With DFT-r2SCAN, we obtain for an extra B atom in amorphous Ta36Si14N50 (in one cell, at the most stable site, with nearby atoms N 1.44, N 1.52, N 1.53, Si 2.19, Ta 2.58, Ta 2.71, Ta 2.95 Å away, without zero-point energy) (remark: not checked against measurements; a learned potential made the glass) a solution energy at the most stable site (per atom, from α-rhombohedral B) of -0.51 eV.
Calculations on one boron atom introduced into the amorphous Al60Ti40 structure (in one cell, at the most stable site, with nearby atoms Al 2.19, Al 2.23, Ti 2.31, Ti 2.32, Al 2.37, Ti 2.38, Ti 2.60 Å away, without zero-point energy) with DFT-r2SCAN (remark: not checked against measurements; a learned potential made the glass) yield a solution energy at the most stable site (per atom, from α-rhombohedral B) of -0.89 eV.
Calculations on one hydrogen atom introduced into the amorphous W2C structure (mean over cells, without zero-point energy) with RPBE on rescaled r²SCAN geometries (remark: not checked against measurements; a learned potential made the glass) yield a solution energy at the most stable site (per atom, from H2 gas) of 0.08 eV.
With RPBE on rescaled r²SCAN geometries, we obtain for one carbon atom introduced into the amorphous Ta75Si25 structure (in one cell, at the most stable site, with nearby atoms Ta 2.11, Ta 2.12, Ta 2.19, Ta 2.21, Ta 2.29, Ta 2.31 Å away, without zero-point energy) (remark: not checked against measurements; a learned potential made the glass) a solution energy at the most stable site (per atom, from diamond) of -1.49 eV.
With RPBE on rescaled r²SCAN geometries, we obtain for one oxygen atom introduced into the amorphous WN structure (in one cell, at the most stable site, with nearby atoms W 1.96, W 1.99, W 2.02 Å away, without zero-point energy) (remark: not checked against measurements; a most stable site has a host atom moved to another place, and a lower one may have been missed; a learned potential made the glass) a solution energy at the most stable site (per atom, from triplet O2 gas) of -2.46 eV.
Calculations on one hydrogen atom introduced into the amorphous W4N structure (in one cell, at the most stable site, with nearby atoms W 1.89, W 1.90, W 1.94 Å away, without zero-point energy) with RPBE on rescaled r²SCAN geometries (remark: not checked against measurements; a learned potential made the glass) yield a solution energy at the most stable site (per atom, from H2 gas) of -0.01 eV.
With RPBE on rescaled r²SCAN geometries, we obtain for one bromine atom introduced into the amorphous Ti35Si22N43 structure (in one cell, at the most stable site, with nearby atoms Ti 2.57, Ti 2.61, Ti 2.70, Ti 2.73, N 2.76, Ti 2.87, N 2.92 Å away, without zero-point energy) (remark: not checked against measurements; the glass itself settled at a site, which makes this unsure; a most stable site has a host atom moved to another place, and a lower one may have been missed; a learned potential made the glass) a solution energy at the most stable site (per atom, from Br2 gas) of 0.12 eV.
With DFT-r2SCAN, we obtain for an extra N atom in amorphous W2C (in one cell, at the most stable site, with nearby atoms W 2.05, W 2.05, W 2.06, W 2.09, W 2.13 Å away, without zero-point energy) (remark: not checked against measurements; a learned potential made the glass) a solution energy at the most stable site (per atom, from N2 gas) of -1.29 eV.
With RPBE on rescaled r²SCAN geometries, we obtain for an extra B atom in amorphous TaN (in one cell, at the most stable site, with nearby atoms Ta 2.13, Ta 2.14, Ta 2.20, Ta 2.27, Ta 2.31, Ta 2.42 Å away, without zero-point energy) (remark: not checked against measurements; the glass itself settled at a site, which makes this unsure; a most stable site has a host atom moved to another place, and a lower one may have been missed; a learned potential made the glass) a solution energy at the most stable site (per atom, from α-rhombohedral B) of -0.75 eV.
Calculations on one oxygen atom introduced into the amorphous NbN structure (in one cell, at the most stable site, with nearby atoms Nb 2.09, Nb 2.15, Nb 2.25, Nb 2.39 Å away, without zero-point energy) with DFT-r2SCAN (remark: not checked against measurements; a most stable site has a host atom moved to another place, and a lower one may have been missed; a learned potential made the glass) yield a solution energy at the most stable site (per atom, from triplet O2 gas) of -4.08 eV.
With RPBE on rescaled r²SCAN geometries, we obtain for one oxygen atom introduced into the amorphous Ni50Zr50 structure (mean over cells, without zero-point energy) (remark: not checked against measurements; a site's energy may be too low, if the glass itself settled; a most stable site has a host atom moved to another place, and a lower one may have been missed; a learned potential made the glass) a solution energy at the most stable site (per atom, from triplet O2 gas) of -4.49 eV.
Calculations on one hydrogen atom introduced into the amorphous Cu60Zr40 structure (in one cell, at the most stable site, with nearby atoms Zr 2.07, Zr 2.12, Zr 2.12, Zr 2.14 Å away, without zero-point energy) with RPBE on rescaled r²SCAN geometries (remark: the same calculation in r2SCAN missed its lab check on diffusion barriers; a learned potential made the glass) yield a solution energy at the most stable site (per atom, from H2 gas) of -0.67 eV.
With RPBE on rescaled r²SCAN geometries, we obtain for one oxygen atom introduced into the amorphous Zr41Si11N48 structure (in one cell, at the most stable site, with nearby atoms Si 1.71, Zr 2.24, Zr 2.27, Zr 2.29 Å away, without zero-point energy) (remark: not checked against measurements; the glass itself settled at a site, which makes this unsure; a most stable site has a host atom moved to another place, and a lower one may have been missed; a learned potential made the glass) a solution energy at the most stable site (per atom, from triplet O2 gas) of -4.46 eV.
Calculations on one boron atom introduced into the amorphous TiN structure (in one cell, at the most stable site, with nearby atoms N 1.49, Ti 2.14, Ti 2.23, Ti 2.33, Ti 2.38, Ti 2.56, Ti 2.73 Å away, without zero-point energy) with DFT-r2SCAN (remark: not checked against measurements; the glass itself settled at a site, which makes this unsure; a most stable site has a host atom moved to another place, and a lower one may have been missed; a learned potential made the glass) yield a solution energy at the most stable site (per atom, from α-rhombohedral B) of -0.18 eV.
Calculations on one nitrogen atom introduced into the amorphous TiN structure (in one cell, at the most stable site, with nearby atoms Ti 1.89, Ti 1.96, Ti 1.98, Ti 1.98 Å away, without zero-point energy) with PBEsol on rescaled r²SCAN geometries (remark: not checked against measurements; a learned potential made the glass) yield a solution energy at the most stable site (per atom, from N2 gas) of -2.09 eV.
Calculations on one carbon atom introduced into the amorphous Ir45Ta55 structure (mean over cells, without zero-point energy) with PBEsol on rescaled r²SCAN geometries (remark: not checked against measurements; a learned potential made the glass) yield a solution energy at the most stable site (per atom, from diamond) of -1.42 eV.
Calculations on one helium atom introduced into the amorphous W2N structure (in one cell, at the most stable site, with nearby atoms N 2.17, N 2.31, N 2.31, N 2.42, W 2.69, W 2.87, W 2.93, W 2.96, W 3.02, W 3.05, W 3.06, W 3.11 Å away, without zero-point energy) with DFT-r2SCAN (remark: not checked against measurements; a learned potential made the glass) yield a solution energy at the most stable site (per atom, from He gas) of 0.83 eV.
Calculations on one sulfur atom introduced into the amorphous Ta36Si14N50 structure (in one cell, at the most stable site, with nearby atoms Si 2.13, Ta 2.48, Ta 2.64, Ta 2.67 Å away, without zero-point energy) with DFT-r2SCAN (remark: not checked against measurements; a most stable site has a host atom moved to another place, and a lower one may have been missed; a learned potential made the glass) yield a solution energy at the most stable site (per atom, from triplet S2 gas) of -1.80 eV.
With RPBE on rescaled r²SCAN geometries, we obtain for one hydrogen atom introduced into the amorphous Ta50Si20N30 structure (mean over cells, without zero-point energy) (remark: not checked against measurements; a learned potential made the glass) a solution energy at the most stable site (per atom, from H2 gas) of -0.03 eV.
Calculations on one fluorine atom introduced into the amorphous Al60Ti40 structure (mean over cells, without zero-point energy) with PBEsol on rescaled r²SCAN geometries (remark: not checked against measurements; a learned potential made the glass) yield a solution energy at the most stable site (per atom, from F2 gas) of -3.50 eV.
With PBEsol on rescaled r²SCAN geometries, we obtain for one oxygen atom introduced into the amorphous Ru46W28N26 structure (in one cell, at the most stable site, with nearby atoms W 2.00, Ru 2.07, W 2.07, W 2.21 Å away, without zero-point energy) (remark: not checked against measurements; the glass itself settled at a site, which makes this unsure; a most stable site has a host atom moved to another place, and a lower one may have been missed; a learned potential made the glass) a solution energy at the most stable site (per atom, from triplet O2 gas) of -2.35 eV.
Calculations on an extra Br atom in amorphous Ti42Si8N50 (mean over cells, without zero-point energy) with PBEsol on rescaled r²SCAN geometries (remark: not checked against measurements; the glass itself settled at a site, which makes this unsure; a most stable site has a host atom moved to another place, and a lower one may have been missed; a cell of the glass isn't fully settled; a site's energy may be too low, if the glass itself settled; a learned potential made the glass) yield a solution energy at the most stable site (per atom, from Br2 gas) of -1.46 eV.